First-principles data

transition-state theory on rev-vdW-DF2//r²SCAN+rVV10 predicts that tricarbonyl(trimethylenemethane)ruthenium adsorbed on a full inhibitor layer of benzoic acid (bound by PhCOOH + OH* → C7H5O2* + H2O; 0.7 per nm²) on methylated amorphous SiO2 with 2.8 Si-CH3/nm² and 1.4 OH/nm² (model of SiOCH) (1.45 nm² supercell) (remark: not checked against measurements; one patch of a glass that a learned potential made; the slab may have a lower form; with estimated vibrations) has a log10 of the rate constant of molecular desorption in s⁻¹ (150 °C) of 12.4.